{"compound": "m-HfO2", "system": "barium-titanium pair (Ba_Hf–Ti_Hf), charge -3, spin 1/2, about C1 symmetry, nucleus: Hf with 7 O at 2.06 to 2.21 Å, 3.2 Å from the atom with the most spin", "method": "r2SCAN on HSE06 geometries", "remark": "hardly checked against measurements for such a metal; the isotropic part lacks core polarization", "isotropic ¹⁷⁷Hf hyperfine coupling a [MHz]": 17.2, "axial ¹⁷⁷Hf hyperfine coupling b (A∥ = a + 2b) [MHz]": 0.26}